Computed values

monoclinic HfO2(-111) hydroxylated to 2.3 OH/nm² at terminal sites and 2.3 OH/nm² at bridging sites, reaction Mo(CO)6 → Mo(CO)5* + CO, 1.31 nm² cell by r2SCAN+rVV10 (remark: this method missed its lab check on barriers) → activation barrier from the adsorbed state 1.28 eV, E_TS relative to the separated reactants 0.34 eV
clean (100)-oriented TiN surface, reaction Co(iPr-amd)2 → C16H33CoN4* + H* (by C-H scission, with the H going to the surface's N; Co(iPr-amd)2 = bis(N,N'-diisopropylacetamidinato)cobalt), 1.78 nm² cell by optB88-vdW//r2SCAN+rVV10 (remark: r2SCAN+rVV10 missed its lab check on barriers; the adsorbed molecule has a nearly broken bond) → activation barrier from the adsorbed state 1.21 eV
α-cristobalite SiO2(101) with a surface Si-H density of 4.9 nm⁻², reaction Si-H* + Hf(MeCp)2Me(OMe) → Si-OMe* + HfH(MeCp)2Me (Hf(MeCp)2Me(OMe) = methoxo(methyl)bis(methylcyclopentadienyl)hafnium), 1.63 nm² cell by ωB97M-V//r2SCAN+rVV10 (remark: r2SCAN+rVV10 missed its lab check on barriers; a lower path may exist) → activation barrier from the adsorbed state 1.04 eV, E_TS relative to the separated reactants 0.31 eV